According to GGA-PBEsol, a Rb-on-Ba substitution (RbBa) (12-fold site) in Ba3SrTa2O9 in P-3m1 (dopant: Rb, 11.1%) has a theoretical widest gap near the Fermi level of 3.283 eV and a theoretical gap between filled and empty levels of 0.000 eV.

According to GGA-PBEsol, Mn substituting for Ti (4-fold site) in Ti3Si2 in P4/mbm (1 in 18) has a density of states within about 0.4 eV of the Fermi level of 0.770 states/eV per atom, a spin polarisation near the Fermi level of 3.12 %, a net spin moment of the cell of 1.589 μB and a largest spin moment on one atom of 2.275 μB.

According to GGA-PBEsol, Ge3SiC in Cm has a volume of 17.3 Å³ per atom.

According to HSE, a neutral Ge-on-Si antisite defect (GeSi) (site 7 of 7) in Ti3WGeSi7 in P2 (36 atoms/cell) has a density of states within about 0.4 eV of the Fermi level of 0.228 states/eV per atom.

At the vdW-DF3-opt1 level, Hf4Zr2CO2 in C2/m shows a density of states within about 0.4 eV of the Fermi level of 0.752 states/eV per atom and an energy of mixing from Zr6CO2 and Hf6CO2 in the P-31m structure of -1.036 meV/atom.

At the PET-OMAD-S (machine-learned potential) level, the (101) surface of Hf2Ti4In2C in I4/mmm (19.6 Å film) shows a surface energy of 1.59 J/m².

In experiments on undoped LiNbO3 (R3c), the optical gap is 3.8 eV (optical absorption). According to HSE, a K-on-Nb substitution (KNb) in ferroelectric LiNbO3 (dopant: K, 12.5%) (remark: doubtful) has a theoretical widest gap near the Fermi level of 1.827 eV.

At the HSE level, the (100) surface of Cu2GeS2Te in Imm2 (3.9 Å film) shows a theoretical band gap of 1.40 eV.

At the HSE level, Sc6Sn2Si in P31m shows a density of states within about 0.4 eV of the Fermi level of 0.798 states/eV per atom.

At the vdW-DF-C09 level, a Pd2Au3In2(001) slab in C2/m (film 13.2 angstroms in thickness) (remark: doubtful: it includes the strain energy of another functional's geometry) shows a surface energy of 1.49 J/m².

According to GGA-PBEsol, a neutral Ta-on-V antisite in TaVAl in Imma (36-atom cell) has a density of states within about 0.4 eV of the Fermi level of 0.808 states/eV per atom.

At the r²SCAN level, a Li-on-Ga substitution (LiGa) in LaScGa2 in P4/mmm (dopant: Li, 25%) shows a lattice constant a of 3.516 Å, a lattice constant c of 7.338 Å, a mean distance from the doped site to its 13 nearest neighbours of 3.243 Å and a change in volume per atom of 1.021 %.